Cr at the Σ5 (310)[001] symmetric tilt grain boundary in fcc Cu, substituting for Cu 1.6 Å from the boundary plane, one solute atom per 0.81 nm² by r²SCAN (remark: this method missed its lab check) → segregation energy from substitutional solution in bulk copper (negative when the solute is bound) -0.12 eV
Mg at the coincidence boundary between Cu (111) and hexagonal wurtzite AlN (000-1) terminated by N, one solute per 0.72 nm² of interface, lattice-matched at 13:9 surface cells with a 13.9° twist, mismatch strain of -2.2% and -2.2% taken up by AlN by r²SCAN (remark: not checked against measurements; an idealized interface, with no sites tried inside the AlN; the cell's two interfaces act on each other across the thin layer) → lowest segregation energy, referenced to a substitutional site in bulk Cu (negative values favour segregation) -1.91 eV
Bi at the coincidence heterointerface of Cu(111) on Si-terminated 3C-SiC(111), substitutional at the most loosely packed Cu site, 0.72 nm² per solute, 13:9 supercell matching, rotation 13.9°, in-plane strain in SiC of -1.4% and -1.4% by r²SCAN (remark: not checked against measurements; an idealized interface, with no sites tried inside the SiC) → segregation energy from substitutional solution in bulk copper (negative when the solute is bound) 0.01 eV
Sb at the Cu(111)/TiN(111) coincidence interface with N-terminated TiN, one solute per 0.66 nm² of interface, lattice-matched at 4:3 surface cells with a 30° twist, mismatch strain of -2.4% and -2.4% taken up by TiN by PBEsol (remark: not checked against measurements; an idealized interface, with no sites tried inside the TiN) → lowest segregation energy, referenced to a substitutional site in bulk Cu (negative values favour segregation) 0.09 eV